DFT results

Crystal, Space group, System, measured, Functional, Remark, Result
"La,Sc-codoped polar orthorhombic (Pca2_1) ZrO2 with La on 3.12% and Sc on 3.12% of the cation sites and compensating vacancies on 1.56% of the O sites", -, "stress-free, one quasi-random Zr30LaScO63 cell", -, PBEsol, not checked against measurements, cell length a 5.263 angstrom; b-axis lattice parameter 5.057 angstrom; unit-cell dimension along the c axis 5.093 angstrom
zinc blende GaN doped with 16.7% Cr on the cation sites, -, "stress-free, one quasi-random Ga40Cr8N48 cell", -, LDA, not checked against measurements, cell length a 4.451 angstrom
layered hexagonal (held flat) GaN with Sr on 12.5% of the cation sites and Sn on 12.5% of the cation sites, -, "stress-free, one quasi-random Ga36Sr6Sn6N48 cell", -, PBEsol, not checked against measurements, cell length a 3.473 angstrom; unit-cell dimension along the c axis 4.804 angstrom
zinc blende AlN with C on 4.17% of the anion sites and O on 4.17% of the anion sites, -, "stress-free, Al48C2N44O2 cell", -, r2SCAN+rVV10, not checked against measurements, cell length a 4.374 angstrom
perovskite CaTiO3 with 1 C for Ti in 8 formula units, -, "stress-free, space group P1, pseudocubic axes a ≤ b ≤ c", -, r2SCAN+rVV10, not checked against measurements, a-axis length 3.804 angstrom; unit cell parameter b 3.817 angstrom; length of lattice vector c 3.832 angstrom; volume per formula unit 55.61 Å³; average M–X–M angle between connected octahedra 152.1 deg; largest departure of a unit-cell angle from 90° 1.7 deg
rock salt Al0.75Sc0.25N with Zn on 8.33% of the cation sites and Ti on 8.33% of the cation sites, -, "stress-free, one quasi-random Al28Sc12Ti4Zn4N48 cell", -, LDA, not checked against measurements, cell length a 4.171 angstrom
perovskite SrTiO3 with 4 Ba for Sr in 8 formula units, -, "one quasi-random cell, (110) film at 0% biaxial strain, space group Cc, pseudocubic axes a ≤ b", -, LDA, not checked against measurements; for one orientation of the dopants, a-axis length 3.901 angstrom; unit cell parameter b 3.901 angstrom; length of lattice vector c 3.901 angstrom; volume per formula unit 59.38 Å³; average M–X–M angle between connected octahedra 175.8 deg
"perovskite SrZrO3:N,F (1 N_O + 1 F_O per 8 f.u.)", -, "lowest arrangement found, stress-free, space group P1, pseudocubic axes a ≤ b ≤ c", -, PBEsol, not checked against measurements, a-axis length 4.078 angstrom; unit cell parameter b 4.087 angstrom; length of lattice vector c 4.128 angstrom; volume per formula unit 68.79 Å³; average M–X–M angle between connected octahedra 154.7 deg; largest departure of a unit-cell angle from 90° 0.6 deg
zinc blende Al0.75Sc0.25N co-doped with 4.17% Ca and 4.17% Si on the cation sites, -, "stress-free, one quasi-random Al32Sc12Si2Ca2N48 cell", -, r2SCAN, not checked against measurements, cell length a 4.522 angstrom
"Pca2₁ ZrO2 with 6.25% Ca on cation sites, compensated by vacancies on 3.12% of O sites", -, "(001) film at +2% biaxial strain, one quasi-random Zr30Ca2O62 cell", -, r2SCAN+rVV10, not checked against measurements; the polar phase is strongly distorted, cell length a 5.325 angstrom; b-axis lattice parameter 5.193 angstrom; unit-cell dimension along the c axis 5.075 angstrom
planar-constrained hexagonal h-GaN with 16.7% of the cations replaced by Ca and 8.33% by Nb, -, "stress-free, one quasi-random Ga36Ca8Nb4N48 cell", -, r2SCAN+rVV10, not checked against measurements, cell length a 3.459 angstrom; unit-cell dimension along the c axis 4.640 angstrom
"HfO2 (polar orthorhombic, No. 29) doped with Mg and Nb on 6.25% and 12.5% of the cation sites respectively", -, "stress-free, one quasi-random Hf26Nb4Mg2O64 cell", -, r2SCAN+rVV10, not checked against measurements, cell length a 5.220 angstrom; b-axis lattice parameter 4.990 angstrom; unit-cell dimension along the c axis 5.028 angstrom
"ZnO with 2.08% cation-site Ge doping compensated by 2.08% cation-site vacancies in the layered-hexagonal (h-BN-type) phase, layers held planar", -, "stress-free, one quasi-random Zn46GeO48 cell", -, LDA, not checked against measurements, cell length a 3.372 angstrom; unit-cell dimension along the c axis 4.414 angstrom
"Y-doped layered hexagonal AlN (33.3% of cation sites, layers held flat)", -, "clamped to the wurtzite phase's (0001) plane at +1% biaxial strain, one quasi-random Al32Y16N48 cell", -, LDA, not checked against measurements, cell length a 3.358 angstrom; unit-cell dimension along the c axis 4.701 angstrom
planar-constrained hexagonal h-GaN with 8.33% of the cations replaced by Li and 8.33% by Ta, -, "stress-free, one quasi-random Ga40Li4Ta4N48 cell", -, r2SCAN+rVV10, not checked against measurements, cell length a 3.332 angstrom; unit-cell dimension along the c axis 4.659 angstrom
cation-deficient rocksalt ZnO with 2.08% Hf and 2.08% compensating vacancies on the cation sublattice, -, "stress-free, one quasi-random Zn46HfO48 cell", -, LDA, not checked against measurements, cell length a 4.221 angstrom
Pd2Si, P-62m, Fe2P-type structure, "a = 6.49, c = 3.45 Å (C22 type)", PBEsol, -, cell length a 6.469 angstrom; length of lattice vector c 3.449 angstrom
hexagonal wurtzite Zn0.67Mg0.33O with 8.33% anion-site S doping, -, "stress-free, one quasi-random Zn32Mg16O44S4 cell", -, LDA, not checked against measurements, cell length a 3.247 angstrom; unit-cell dimension along the c axis 5.200 angstrom
"HfO2 (polar orthorhombic, No. 29) doped with Ca and Ta on 6.25% and 12.5% of the cation sites respectively", -, "stress-free, one quasi-random Hf26Ta4Ca2O64 cell", -, PBEsol, not checked against measurements, cell length a 5.234 angstrom; b-axis lattice parameter 5.016 angstrom; unit-cell dimension along the c axis 5.051 angstrom
planar-constrained hexagonal h-AlN with 8.33% of the cations replaced by Mg and 8.33% by Hf, -, "clamped to the wurtzite phase's (0001) plane at +2% biaxial strain, one quasi-random Al40Mg4Hf4N48 cell", -, r2SCAN+rVV10, not checked against measurements, cell length a 3.234 angstrom; unit-cell dimension along the c axis 4.369 angstrom
NaCl-type Al0.75Sc0.25N with 8.33% Mg and 8.33% Hf substitution on the cation sublattice, -, "stress-free, one quasi-random Al28Sc12Hf4Mg4N48 cell", -, PBEsol, not checked against measurements, cell length a 4.244 angstrom
"perovskite CaTiO3:Mg,Nb (1 Mg_Ti + 2 Nb_Ti per 8 f.u.)", -, "lowest arrangement found, stress-free, space group P1, pseudocubic axes a ≤ b ≤ c", -, PBEsol, not checked against measurements, a-axis length 3.825 angstrom; unit cell parameter b 3.838 angstrom; length of lattice vector c 3.855 angstrom; volume per formula unit 56.58 Å³; average M–X–M angle between connected octahedra 151.9 deg; largest departure of a unit-cell angle from 90° 1.5 deg
layered hexagonal (held flat) GaN with Lu on 33.3% of the cation sites, -, "clamped to the wurtzite phase's (0001) plane at +3% biaxial strain, one quasi-random Ga32Lu16N48 cell", -, r2SCAN+rVV10, not checked against measurements, cell length a 3.459 angstrom; unit-cell dimension along the c axis 4.768 angstrom
Pt2YSi2, I4/mmm, -, -, RPBE, the lattice has imaginary phonons at 295 K in one or more functionals, cell length a 4.2289 angstrom; length of lattice vector c 9.8996 angstrom
CaTiO3-based perovskite alloy with 6 Ba on the Ca sublattice and 6 Hf on the Ti sublattice per 8 formula units, -, "one quasi-random cell, stress-free, space group P1, pseudocubic axes a ≤ b ≤ c", -, PBEsol, not checked against measurements, a-axis length 4.073 angstrom; unit cell parameter b 4.083 angstrom; length of lattice vector c 4.112 angstrom; volume per formula unit 68.38 Å³
ZnS, F-43m, -, "a = 5.406 Å (sphalerite, synthetic)", PBEsol, -, cell length a 5.360 angstrom
rock salt ZnO with Se on 2.08% of the anion sites, -, "stress-free, Zn48O47Se cell", -, r2SCAN, not checked against measurements, cell length a 4.295 angstrom
layered hexagonal (held flat) GaN with Mg on 8.33% of the cation sites and Si on 8.33% of the cation sites, -, "clamped to the wurtzite phase's (0001) plane at +2% biaxial strain, one quasi-random Ga40Mg4Si4N48 cell", -, r2SCAN+rVV10, not checked against measurements, cell length a 3.233 angstrom; unit-cell dimension along the c axis 4.777 angstrom
"Pca2₁ HfO2 with 6.25% Ba on cation sites, compensated by vacancies on 3.12% of O sites", -, "(111) film at +2% biaxial strain, one quasi-random Hf30Ba2O62 cell", -, r2SCAN, not checked against measurements, cell length a 5.296 angstrom; b-axis lattice parameter 5.080 angstrom; unit-cell dimension along the c axis 5.157 angstrom
BaTiO3-based perovskite alloy with 6 Sr on the Ba sublattice and 6 Hf on the Ti sublattice per 8 formula units, -, "one quasi-random cell, stress-free, space group Cc, pseudocubic axes a ≤ b ≤ c", -, LDA, not checked against measurements, a-axis length 4.015 angstrom; unit cell parameter b 4.015 angstrom; length of lattice vector c 4.025 angstrom; volume per formula unit 64.87 Å³; largest departure of a unit-cell angle from 90° 0.1 deg
wz-ZnO with a cation-site Be concentration of 8.33%, -, "(0001) film at +3% biaxial strain, one quasi-random Zn44Be4O48 cell", -, LDA, not checked against measurements, cell length a 3.236 angstrom; unit-cell dimension along the c axis 4.924 angstrom